{"formula": "stibnite Sb2S3", "sg": "Pnma, No. 62", "case": "Ag_Sb, Wyckoff position 4c, coordinated by 6 S at an average distance of 2.84 Å", "xc": "DD-RSH-CAM", "Ag–S nearest-neighbour bond length for charge -2 [Å]": 2.60, "Δr(Ag) from the lattice site, q = -2 [Å]": 0.58, "Ag–S nearest-neighbour bond length for charge -4 [Å]": 2.60, "Δr(Ag) from the lattice site, q = -4 [Å]": 0.46}